{"compound": "amorphous indium gallium zinc oxide with an atomic ratio of In:Ga:Zn = 1:2:1", "system": "Ga atom (bonded to 4 O at 1.82 to 1.91 Å), pristine structure from quench run 8", "method": "r2SCAN", "remark": "such values missed their lab check; a learned potential made the glass; the sign means little, as η is near 1", "⁷¹Ga QCC (C_Q) [MHz]": -9.9, "ηQ": 0.92}
{"compound": "amorphous form of Ga2O3", "system": "Ga atom (bonded to 4 O; to 5 O without the defect; 2.47 Å from the defect) at an O vacancy (charge +2; the missing O was bonded to 4 Ga; nearest metals Ga at 2.1 Å, Ga at 2.2 Å, Ga at 2.3 Å, Ga at 2.5 Å and Ga at 3.4 Å)", "method": "r2SCAN", "remark": "such values missed their lab check; a learned potential made the glass", "⁷¹Ga QCC (C_Q) [MHz]": -22.3, "ηQ": 0.07}
{"compound": "amorphous GaZnO_x (Ga/Zn = 5/1)", "system": "Ga atom (bonded to 4 O at 1.82 to 1.87 Å) (the higher in coupling of 2 such), pristine structure from quench run 5", "method": "r2SCAN", "remark": "such values missed their lab check; a learned potential made the glass", "⁷¹Ga QCC (C_Q) [MHz]": 20.1, "ηQ": 0.67}
{"compound": "amorphous GaZnO_x (Ga/Zn = 1/2)", "system": "Ga atom (neighbours O at 1.82, 1.88 and 1.89 Å; H at 1.57 Å; nearest metal Zn at 3.15 Å; 1.57 Å from the defect) at interstitial H (charge -1; as H on metal; nearest metals Ga at 1.6 Å, Zn at 2.9 Å, Zn at 3.1 Å, Ga at 3.2 Å and Zn at 3.4 Å)", "method": "LAK on r²SCAN geometries", "remark": "such values missed their lab check; a learned potential made the glass; usually not the lowest form at this charge", "⁷¹Ga QCC (C_Q) [MHz]": -21.1, "ηQ": 0.43}
{"compound": "amorphous GaZnO_x (Ga/Zn = 2/1)", "system": "Ga atom (bonded to 5 O at 1.87 to 2.00 Å), pristine structure from quench run 5", "method": "r2SCAN", "remark": "such values missed their lab check; a learned potential made the glass", "⁷¹Ga QCC (C_Q) [MHz]": 17.6, "ηQ": 0.37}
{"compound": "amorphous InGaO_x (In/Ga = 1/5)", "system": "Ga atom (bonded to 4 O; 3.32 Å from the defect) at interstitial H (charge +1; as a hydroxyl; nearest metals Ga at 2.4 Å, Ga at 2.5 Å, In at 2.5 Å, Ga at 2.7 Å and Ga at 3.3 Å)", "method": "r2SCAN", "remark": "such values missed their lab check; a learned potential made the glass; the sign means little, as η is near 1", "⁷¹Ga QCC (C_Q) [MHz]": 15.8, "ηQ": 0.98}
{"compound": "amorphous indium gallium zinc oxide with an atomic ratio of In:Ga:Zn = 1:3:6", "system": "Ga atom (bonded to 4 O; 3.59 Å from the defect) at interstitial H (charge -1; as H on metal; nearest metals Zn at 1.7 Å, Zn at 1.7 Å, Ga at 2.9 Å, Zn at 3.1 Å and Ga at 3.4 Å)", "method": "HSE06 on r²SCAN geometries", "remark": "such values missed their lab check; a learned potential made the glass; usually not the lowest form at this charge", "⁷¹Ga QCC (C_Q) [MHz]": 14.1}
{"compound": "amorphous In-Ga oxide (In:Ga = 1:2)", "system": "Ga atom (bonded to 5 O; 3.47 Å from the defect) at an O vacancy with two H 3.5 and 4.1 Å away (charge 0; as two H on metals; the missing O was bonded to 1 In and 2 Ga; the metals nearest to the vacant site are Ga at 2.0 Å, In at 2.0 Å, Ga at 2.3 Å, In at 3.0 Å and In at 3.5 Å)", "method": "HSE06 on r²SCAN geometries", "remark": "such values missed their lab check; a learned potential made the glass", "⁷¹Ga QCC (C_Q) [MHz]": 14.5}
{"compound": "amorphous InGaO_x (In/Ga = 2/1)", "system": "Ga atom (bonded to 5 O; 3.71 Å from the defect) at an O vacancy holding one H (charge -1; as H on metal; the missing O was bonded to 2 In and 2 Ga; nearest metals In at 1.9 Å, Ga at 1.9 Å, Ga at 2.1 Å, In at 2.6 Å and Ga at 3.5 Å)", "method": "HSE06 on r²SCAN geometries", "remark": "such values missed their lab check; a learned potential made the glass; metals trap two of the electrons, and in HSE06 such forms are almost never as stable as charge +1", "⁷¹Ga QCC (C_Q) [MHz]": 28.0}
{"compound": "amorphous InGaZnO4 cooled from the melt at 270 K/ps", "system": "Ga atom (bonded to 4 O; 3.89 Å from the defect) at two interstitial H from a split H2 (charge 0; as one H on metal and a hydroxyl; the metals nearest to either H are Zn at 1.7 Å, In at 2.1 Å, Zn at 2.5 Å, Zn at 2.5 Å and In at 2.7 Å)", "method": "r2SCAN", "remark": "such values missed their lab check; a learned potential made the glass", "⁷¹Ga QCC (C_Q) [MHz]": -18.3, "ηQ": 0.28}
{"compound": "amorphous indium gallium zinc oxide with an atomic ratio of In:Ga:Zn = 3:2:1", "system": "Ga atom (bonded to 5 O; 3.42 Å from the defect) at interstitial H (charge -1; as H on metal; nearest metals In at 1.8 Å, Ga at 2.5 Å, Zn at 2.7 Å, In at 3.0 Å and Ga at 3.1 Å)", "method": "HSE06 on r²SCAN geometries", "remark": "such values missed their lab check; a learned potential made the glass; usually not the lowest form at this charge; the sign means little, as η is near 1", "⁷¹Ga QCC (C_Q) [MHz]": -30.4}
{"compound": "amorphous indium gallium zinc oxide with an atomic ratio of In:Ga:Zn = 2:3:1", "system": "Ga atom (neighbours O at 1.87, 1.88, 1.94 and 2.08 Å; H at 1.71 Å; nearest metal Zn at 2.90 Å; 1.71 Å from the defect) at an O vacancy holding one H (charge -1; as H on metal; the missing O was bonded to 1 In and 2 Ga; nearest metals In at 1.8 Å, Ga at 1.8 Å, Ga at 2.4 Å, Zn at 2.8 Å and In at 2.9 Å)", "method": "LAK on r²SCAN geometries", "remark": "such values missed their lab check; a learned potential made the glass; metals trap two of the electrons, and in HSE06 such forms are almost never as stable as charge +1", "⁷¹Ga QCC (C_Q) [MHz]": 32.1, "ηQ": 0.19}